DFT results

At the r2SCAN+rVV10 level, Sn5O6 [P21/c] shows an E_f of -1.56 eV atom⁻¹.

According to HISS, SrMg₂Ga₂N₄ [Cm, No. 8] has a theoretical HISS band gap of 3.82 eV and a theoretical E_g^dir − E_g (HISS) of 0.00 eV.